Calculated properties

crystal & system & theory & remark & length of the hop over the barrier [Å] & largest net move of an atom of the glass in the hop over the barrier [Å] & barrier of that single hop from its shallower side (at coarser settings) [eV] & barrier of that single hop from its deeper side (at coarser settings) [eV] \\
\hline
amorphous SiO2 & one HF molecule, at one cell's bottleneck, in a ring of 7 Si and 7 O atoms, centred 2.22 Å from the nearest atom of the undisturbed glass, closest contact H to O 1.51 Å & r2SCAN+rVV10 & a learned potential made the glass; one of the path's saddles is unconfirmed, so the barrier may be too low & 3.8 & 0.2 & 0.33 & 0.54 \\
Si₃₂C₁₆O₄₈H₃₂ model of organosilicate glass (SiCOH) in which one bridge in four is CH₂ & one Ar atom, in the ring of 10 Si, 3 C and 7 O atoms forming one cell's bottleneck, centered 1.68 Å from the closest atom of the undeformed glass, with a closest contact of 2.31 Å between Ar and H & r2SCAN+rVV10 & the glass is a bond-switching model & 6.8 & 0.3 & 0.89 & 1.37 \\